Computed values

* orthorhombic FeZr₂Y in Immm: r²SCAN states at the Fermi level per eV per atom of its element (Y 4d) 0.46, states at the Fermi level per eV per atom of its element (Zr 4d) 0.71, states at the Fermi level per eV per atom of its element (Fe 3d) 0.70
* rhombohedral AlZn₁₇Ca in R3m: r²SCAN states at the Fermi level per eV per atom of its element (Ca 3d) 0.57, states at the Fermi level per eV per atom of its element (Zn 3d) 0.008, states at the Fermi level per eV per atom of its element (Al 3p) 0.52
* Fr5IrO6 in C2/m: r²SCAN states at the Fermi level per eV per atom of its element (Ir 5d) 1.71, states at the Fermi level per eV per atom of its element (O 2p) 0.53
* cubic Cu₄MgY in F4̄3m: r²SCAN states at the Fermi level per eV per atom of its element (Y 4d) 0.69, states at the Fermi level per eV per atom of its element (Cu 3d) 0.092